Calculated properties

crystal; case; theory; remark; result
corundum (Al2O3); Zn–C complex (Zn_Al–C_Al), charge +3, spin 3/2, about C3 symmetry, nucleus: Al with 6 O at 1.81 to 1.98 Å, 1.94 Å from the atom with the most spin, mean of 3 alike; HSE06; "a state with opposed spins is lower; the ground state is unsure"; "quadrupole coupling eQVzz/h of ²⁷Al 7.40 MHz; field-gradient asymmetry η 0.45; net spin on the atom (in its Voronoi cell) -0.005 electrons; net s spin on the atom (in its PAW sphere) -0.002 electrons; net p spin on the atom (in its PAW sphere) -0.003 electrons; net d spin on the atom (in its PAW sphere) -0.001 electrons"
w-AlN; vacancy–Zr complex (V_Al–Zr_Al), charge -1, spin 1/2, about C1 symmetry, nucleus: Al with 4 N at 1.87 to 1.90 Å, 1.87 Å from the atom with the most spin; PBEsol on HSE06 geometries; the sign means little, as η is near 1; quadrupole coupling eQVzz/h of ²⁷Al 3.70 MHz